Computed values

* α-cristobalite SiO2(101) with 4.9 NH2 per nm², etch step (*O)3SiF + HF(g) → (*O)2SiF2 + *OH (HF breaking the Si-O back bond), 1.63 nm² cell: transition-state theory on HSE06-D3(BJ)//r²SCAN+rVV10 with a CCSD(T) cluster correction (remark: r2SCAN+rVV10 missed its lab check on barriers; the surface is metastable, as it has a lower form) base-10 logarithm of the reaction rate in s⁻¹ per unoccupied site, starting from the gaseous reactant at 1 Torr and 25 °C -14.8, base-10 logarithm of the reaction rate in s⁻¹ per unoccupied site, starting from the gaseous reactant at 1 Torr and 250 °C -7.4, base-10 logarithm of the reaction rate in s⁻¹ per unoccupied site, starting from the gaseous reactant at 1 Torr and 600 °C -3.4, log10 of the forward rate constant (s⁻¹) at 25 °C, starting from the adsorbed reactant -14.5, log10 of the forward rate constant (s⁻¹) at 250 °C, starting from the adsorbed reactant -3.0, log10 of the forward rate constant (s⁻¹) at 600 °C, starting from the adsorbed reactant 3.1